{"compound": "Mg3In3Sn", "space_group": "P63/m", "method": "r2SCAN", "ΔE_f [eV atom⁻¹]": 0.0}